Calculated properties

baddeleyite-type HfO<sub>2</sub>, interstitial Ru atom, total magnetic moment 0 μB for q = 0 and 1 μB for q = -1, metastable configuration at q = 0 | DD-r2SCAN (remark: a lower electronic state was found; one charge is never the lowest (negative U); the host also self-traps holes; such barriers missed their lab check, and real ones can be far lower) | Marcus barrier for hole capture in charge state -1: 1.68 eV
α-Al<sub>2</sub>O<sub>3</sub>, Br substitutional on O, total magnetic moment 1 μB for q = +2 and 0 μB for q = +1, metastable configuration at q = +2 | DD-r2SCAN (remark: one charge is never the lowest (negative U); the carrier changes its orbital on the way; one vibration describes it poorly; such barriers missed their lab check, and real ones can be far lower) | Marcus barrier for hole capture in charge state +1: 0.05 eV
4H-SiC [P63mc], Tc on Si's site, on the quasi-cubic site of Si, net spin 2 μB at charge +1 and 1 μB at charge 0 | DD-r2SCAN (remark: such barriers missed their lab check, and real ones can be far lower) | nonradiative electron capture barrier in the Marcus approximation, charge state +1 before capture: 1.90 eV | E<sub>b</sub>,p (classical, CC diagram, q = 0 before capture): 2.41 eV | Marcus barrier for hole capture in charge state 0: 2.49 eV
monoclinic Ga<sub>2</sub>O<sub>3</sub>, N substitutional on O, at the O site with 3 Ga neighbors (average distance 1.87 Å), spin moment 1 μB in the +2 charge state and 0 μB in the +1 charge state, with the +2 charge state in a metastable structure | DD-r2SCAN (remark: from an extrapolated curve; such barriers missed their lab check, and real ones can be far lower) | nonradiative electron capture barrier in the Marcus approximation, charge state +2 before capture: 2.09 eV
bixbyite In2O3 [Ia-3], Li on In's site, on the In site with 6 O neighbours at a mean 2.19 Å, net spin 1 μB at charge +1 and 0 μB at charge 0 | HSE06 (remark: the same atoms are lower as another defect; the carrier changes its orbital on the way; the host also self-traps holes; such barriers missed their lab check, and real ones can be far lower) | Marcus barrier for hole capture in charge state 0: 0.02 eV
diamond cubic Si [Fd-3m], Au on Si's site next to Sb on Si's site, net spin 1 μB at charge +1 and 2 μB at charge 0 | r2SCAN (remark: the spin is unsure; the carrier changes its orbital on the way; such barriers missed their lab check, and real ones can be far lower) | nonradiative electron capture barrier in the Marcus approximation, charge state +1 before capture: 1.17 eV | Marcus barrier for hole capture in charge state 0: 0.02 eV
beta-Si<sub>3</sub>N<sub>4</sub>, Ge substitutional on N, on N bonded to 3 Si at 1.73 Å on average, magnetization 0 μB per cell at charge +1 and 1 μB per cell at charge 0 | r2SCAN (remark: one charge is never the lowest (negative U); such barriers missed their lab check, and real ones can be far lower) | nonradiative electron capture barrier in the Marcus approximation, charge state +1 before capture: 0.25 eV
monoclinic ZrO<sub>2</sub>, Ru substitutional on Zr, total magnetization (μB): 2 for q = +2, 3 for q = +1 | r2SCAN (remark: the spin is unsure; a lower electronic state was found; the carrier changes its orbital on the way; from an extrapolated curve; such barriers missed their lab check, and real ones can be far lower) | nonradiative electron capture barrier in the Marcus approximation, charge state +2 before capture: 1.62 eV
wurtzite GaN [P63mc], Li on Ga's site next to a vacancy of N, net spin 0 μB at charge +1 and 1 μB at charge 0 | HISS (remark: one charge is never the lowest (negative U); such barriers missed their lab check, and real ones can be far lower) | nonradiative electron capture barrier in the Marcus approximation, charge state +1 before capture: 0.30 eV | E<sub>b</sub>,p (classical, CC diagram, q = 0 before capture): 0.20 eV | Marcus barrier for hole capture in charge state 0: 0.14 eV
Ge, substitutional Ag impurity, total magnetization (μB): 2 for q = -1, 1 for q = -2 | HISS (remark: the spin is unsure; such barriers missed their lab check, and real ones can be far lower) | nonradiative electron capture barrier in the Marcus approximation, charge state -1 before capture: 0.20 eV
α-quartz SiO2 [P3221], P on O's site, net spin 0 μB at charge +5 and 1 μB at charge +4 | HSE06 (remark: it has rearranged away from the named sites; an unsure charge correction; one vibration describes it poorly; such barriers missed their lab check, and real ones can be far lower) | nonradiative electron capture barrier in the Marcus approximation, charge state +5 before capture: 1.81 eV | E<sub>b</sub>,p (classical, CC diagram, q = +4 before capture): 0.06 eV | Marcus barrier for hole capture in charge state +4: 0.11 eV
InGaZnO<sub>4</sub> [#10], S substitutional on O, ordered-cation cell, O site, neighbours 1 Ga + 3 In, d<sub>avg</sub> = 2.15 Å, M = 1 μB (q = +5), M = 0 μB (q = +4), metastable at q = +4 | DD-r2SCAN (remark: it has rearranged away from the named sites; one charge is never the lowest (negative U); an unsure charge correction; such barriers missed their lab check, and real ones can be far lower) | nonradiative electron capture barrier in the Marcus approximation, charge state +5 before capture: 0.56 eV | E<sub>b</sub>,p (classical, CC diagram, q = +4 before capture): 0.04 eV | Marcus barrier for hole capture in charge state +4: 0.07 eV
HfZrO4 [Pc], vacancy of O, on the O site with 2 Hf + 2 Zr neighbours at a mean 2.19 Å, net spin 1 μB at charge -1 and 0 μB at charge -2 | r2SCAN (remark: one charge would lose its carrier to a band; from an extrapolated curve; such barriers missed their lab check, and real ones can be far lower) | nonradiative electron capture barrier in the Marcus approximation, charge state -1 before capture: 0.16 eV
zinc-blende InP [F-43m], Au on In's site, net spin 2 μB at charge 0 and 1 μB at charge -1 | HSE06 (remark: the spin is unsure; such barriers missed their lab check, and real ones can be far lower) | nonradiative electron capture barrier in the Marcus approximation, charge state 0 before capture: 0.98 eV | Marcus barrier for hole capture in charge state -1: 0.20 eV